Calculated properties

According to r2SCAN meta-GGA, VPH4Cl3 in P63mc has a volume of 16.6 A^3/atom.
According to r2SCAN+rVV10, CaSi2P2F2 in P3m1 has a volume of 17.9 A^3/atom.
At the HSE06 hybrid DFT level, Na3Li(SO4)2 in P-4 shows a volume of 15.0 A^3/atom.
According to r2SCANh, ilmenite-type AgSbO3 has a formation energy from the elements of -1.14 eV per atom.
According to r2SCAN+D4, AlSbBr6 in C2/m has a volume of 35.2 A^3/atom.
At the r2SCAN meta-GGA level, YMn2As2 in I4/mmm shows a formation energy from the elements of -0.78 eV per atom.
At the r2SCAN meta-GGA level, RbPbVO4 in P21/m shows a ρ_calc of 4.65 g/cc, a formation energy with respect to competing phases of 18 meV atom⁻¹ and an atomisation energy per atom of 4.98 eV per atom.
According to r2SCAN meta-GGA, MnFe3B2 in Fmm2 has a volume of 9.3 A^3/atom.
At the r2SCAN meta-GGA level, CsZnAs in P63/mmc shows a volume of 30.8 A^3/atom.
At the GGA-PBE level, Bi2O3 in C2/c shows a magnetic moment per atom of 0.00 μB/atom.
According to r2SCAN meta-GGA, Cu2HgS2 in Amm2 has a ρ_calc of 6.82 g/cc, a formation energy with respect to competing phases of 65 meV atom⁻¹ and an atomisation energy per atom of 3.01 eV per atom.
At the r2SCAN meta-GGA level, Pd3Pt3Cu2Zn4 in P4/mmm shows a volume of 13.8 A^3/atom.